First-principles data

Within r2SCAN+U, Fe3Pu(BO3)4 (space group C2) is found to have a Fe 3d PDOS per atom integrated over occupied states of 5.6, an occupied Fe 3d band center relative to the valence band maximum of -7.29 eV, a Pu 6d PDOS per atom integrated over occupied states of 1.1, an occupied Pu 6d band center relative to the valence band maximum of -5.07 eV, a Pu 5f PDOS per atom integrated over occupied states of 5.2 and an occupied Pu 5f band center relative to the valence band maximum of -0.59 eV. Ga$_3$Rh$_4$Sc$_2$ (space group C2/m) was studied in r2SCAN, where its Ga 4p PDOS per atom integrated over occupied states equals 2.2 and its occupied Ga 4p band centre relative to E$_F$ equals -3.57 eV. Within r2SCAN+rVV10, AuGaTe$_4$ (space group C2/m) is found to have an Au 5d PDOS per atom integrated over occupied states of 9.5, an occupied Au 5d band centre relative to E$_F$ of -4.97 eV, a Ga 4s PDOS per atom integrated over occupied states of 1.2, an occupied Ga 4s band centre relative to E$_F$ of -6.74 eV, a Ga 4p PDOS per atom integrated over occupied states of 2.0 and a Te 5s PDOS per atom integrated over occupied states of 1.8. Co$_3$NPt (space group Pm$\bar{3}$m) was studied in r2SCAN, where its Co 3d PDOS per atom integrated over occupied states equals 7.6, its occupied Co 3d band centre relative to E$_F$ equals -2.78 eV, its Pt 5d PDOS per atom integrated over occupied states equals 9.2, its occupied Pt 5d band centre relative to E$_F$ equals -3.23 eV, its N 2p PDOS per atom integrated over occupied states equals 4.3 and its occupied N 2p band centre relative to E$_F$ equals -6.88 eV.